## antifluorite Mg2Ge (Fm-3m)
GGA-PBE results
a-axis length: 6.420 Å
experimental value: a = 6.38 Å (300 K)

## TiAl2 (Cmmm), (010) face, 12.1 Å thick film
r²SCAN results
computed Eg: 0.0 eV

## TiNbCN (R3m), (11-20) face, 7.7 Å thick film
GGA-PBE results
density of states N(E) averaged over approximately EF ± 0.2 eV: 0.462 states/eV per atom

## Hg2ZnSeTe2 (Imm2), (100) face, 6.6 Å thick film
PBE+D3(BJ) results
remark: doubtful: it includes the strain energy of another functional's geometry
surface energy γ: 0.3 J m-2

## Cu2Ga2Se3S (I4/mmm)
r²SCAN results
computed Eg: 0.0 eV
experimental value: CuGaS0.5Se1.5 (alloy, I-42d): optical gap 1.67 eV (absorption)

## InBN2 (P-4m2)
r2SCAN+D3(BJ) results
remark: doubtful: it includes the strain energy of another functional's geometry
ΔE_mix vs. F-43m BN and F-43m InN: 633.9 meV/atom

## GaAl4P5 (Imm2), neutral vacant aluminum site (Va_Al) (site 1 of 2), 30-atom supercell
GGA-PBEsol results
remark: doubtful: the moment doesn't fit the electron count, so bands are partly filled on this k-mesh
computed largest Eg near the Fermi energy: 1.045 eV
computed electronic gap between occupied and empty levels: 0.000 eV

## Ge7C (P3m1), (11-20) surface, 9.5 Å film
GGA-PBEsol results
ionisation energy: 4.5 eV

## Pt (Fm-3m), (110) face, 7.0 Å thick film
r²SCAN results
workfunction: 5.0 eV
experimental value: work function 5.35 eV (fcc, (110) face)

## SnSiO4 (Cmmm), neutral Sn vacancy, 24-atom cell, from the pure elements
LDA results
remark: doubtful: it includes the strain energy of another functional's geometry
formation energy E_f: 9.9 eV

## In2AlSb3 (P3m1), (11-20) surface, 4.5 Å film
r²SCAN results
computed Eg^dir: 1.615 eV

## Mg2SnS3 (Immm), (010) face, 8.2 Å thick film
GGA-PBE results
remark: doubtful: it includes the strain energy of another functional's geometry
surface energy γ: 0.3 J m-2

## HfZr2CN2 (Imm2)
GGA-PBEsol results
ΔHf: -1.7 eV atom⁻¹

## ScGaO3 (R3c), nitrogen atom occupying an oxygen lattice site (N_O), x_N = 16.7%
GGA-PBE results
net spin magnetization integrated over the cell: 1 μ_B
largest local magnetic moment (spin contribution): 0.527 μ_B

## In4AlAs5 (Cm), (010) surface, 6.5 Å film
r²SCAN results
ionisation energy: 5.2 eV

## Ti2TaPd3Ge3 (Amm2)
GGA-PBEsol results
mean atomic volume: 15 Å³/atom

## K8Sn3SiO12 (Pm)
GGA-PBEsol results
average bond length from Sn to its 5 closest atoms: 2.044 Å
average bond length from Si to its 5 closest atoms: 1.789 Å

## alpha-Ti (P63/mmc), Zr substituting for Ti, 1 in 36
optB88-vdW results
density of states N(E) averaged over approximately EF ± 0.4 eV: 1.289 states/eV per atom

## Ge4SSeTe2 (Cm)
GGA-PBEsol results
ΔHf: -0.2 eV atom⁻¹

## LaCu2Ge2 (I4/mmm), (100) face, 4.2 Å thick film
PET-OMat-S (machine-learned potential) results
surface energy γ: 1.2 J m-2

## AlInGa2Sb4 (P-42m)
WC results
remark: doubtful: it includes the strain energy of another functional's geometry
ΔE_mix vs. P-43m Al3InSb4 and P-43m InGa3Sb4: 2.910 meV/atom

## Ga2Al2Se3S (P3m1), chlorine atom occupying a sulfur lattice site (Cl_S) (site 1 of 2), x_Cl = 25%
PBE+D3(BJ) results
a-axis length: 3.700 Å
lattice parameter c: 31.88 Å
⟨d⟩ from the doped site to its 3 NNs: 2.668 Å
per-atom volume change ΔV/V0: -0.308 %

## MoRuGe2 (P21)
r²SCAN results
density of states N(E) averaged over approximately EF ± 0.2 eV: 0.613 states/eV per atom

## MnPtS4 (P2/m)
LDA results
largest local magnetic moment (spin contribution): 2.654 μ_B